Crystal, System, Functional, Remark, Result
Si(100)-(2×1)-H phase with all dimers doubly occupied as H–Si–Si–H, "band of the antisymmetric C-H stretch of CH3 bonded to N (one mode per cell) at the reacting site after the step Si-H* + Hf(NEtMe)4 → Si-NEtMe* + HfH(NEtMe)3, 1.2 nm² surface cell", GGA-PBEsol, "not checked against measurements; the product may have lower forms; rough, from few k-points", "absolute IR intensity A per cell (E ∥ surface, both directions summed) 7.5 km/mol"
Ag(111)-supported Mo5 cluster, "adsorption only, no surface reaction", r2SCAN+rVV10, this method missed its lab check; rests on an intact structure that is metastable against reacting with the surface; the program warned about an electronic state, energy of the heaped or upright form less the flat-lying form -0.53 eV
asymmetric 90° grain boundary (-2 -2 1)/(1 2 -2) in C49 ZrSi2, -, LAK + Landauer transport, "the same calculation in r2SCAN missed its lab check on pure metals' clean boundaries; nearly the same lattice carries on across it, as at a twin", resistance-area product 2.84 fΩ m²; mean probability of electron backscattering into the (-2 -2 1) grain for incidence from that grain 46.0 %; mean probability of electron backscattering into the (1 2 -2) grain for incidence from that grain 51.9 %; Landauer conductance per unit area 0.1723 ×10¹⁵ S/m²
"In-Ga-Zn oxide (amorphous, 1:3:2 metal atomic ratio)", "Ga atom (neighbours O at 1.89, 1.97, 1.97 and 2.06 Å; H at 1.64 Å; nearest metal Ga at 3.02 Å; 1.64 Å from the defect) at interstitial H (charge -1; as H on metal; nearest metals Ga at 1.6 Å, Zn at 1.8 Å, Ga at 3.0 Å, Ga at 3.3 Å and Zn at 3.4 Å)", LAK ΔSCF on r2SCAN geometries, "not checked against measurements; a learned potential made the glass; usually not the lowest form at this charge; without the cell's charged background, about 0.2 eV higher per unit of positive charge", Ga 2p core-level shift (CLS) from the mean Ga binding energy in the pristine film -0.22 eV